CO on fluorinated monoclinic ZrO2(001) with F_br at 7.5 nm⁻², coverage 0.93 per nm², intact
functional: r2SCAN+rVV10
shortest adsorbate–surface C–Zr distance: 2.58 Å
largest change in carbon-oxygen bond length on adsorption: -0.005 Å

acetylacetone (enol) adsorbed on bare ZrN(100), coverage 0.73 per nm², intact
functional: r2SCAN+rVV10
shortest adsorbate–surface C–Zr distance: 2.43 Å
shortest adsorbate–surface O–Zr distance: 2.14 Å
largest change in carbon-oxygen bond length on adsorption: 0.195 Å
maximum change in C–C bond length upon adsorption: 0.101 Å
largest change in oxygen-hydrogen bond length on adsorption: -0.048 Å